{"compound": "NiSi", "space_group": "No. 62", "system": "randomly placed Cu atoms on Ni sites, concentration 12% on the nickel sublattice, 6.2 per 100 sites overall", "method": "PBEsol", "density [g/cm³]": 6.07, "volume change relative to the perfect crystal with the same number of lattice sites (uncertainty at least 0.5 percentage points) [%]": 1.0}
{"compound": "W", "space_group": "Im-3m", "system": "randomly placed Mg atoms on W sites, 12.0 per 100 lattice sites", "method": "PBEsol", "density [g/cm³]": 17.5, "volume change relative to the perfect crystal with the same number of lattice sites (uncertainty at least 0.5 percentage points) [%]": 0.7}
{"compound": "solid Al3(CH2SiMe3)6H3 (CH2SiMe3 has SMILES C[Si](C)(C)[CH2-])", "system": "type: molecular crystal, space group: P21/c, Z (primitive): 4, model: ordered (actual crystal disordered)", "method": "rev-vdW-DF2", "density [g/cm³]": 0.976, "unique-axis length [angstrom]": 18.999}
{"compound": "solid Gd(C5H4SiMe3)3 (C5H4SiMe3 has SMILES C[Si](C)(C)c1cc[cH-]c1)", "system": "molecular crystal, space group 61 (Pbca), unit cell of 8 formula units", "method": "rev-vdW-DF2", "density [g/cm³]": 1.465, "shortest unit-cell edge [angstrom]": 8.174, "second-longest unit-cell edge [angstrom]": 21.955, "longest lattice parameter [angstrom]": 28.747}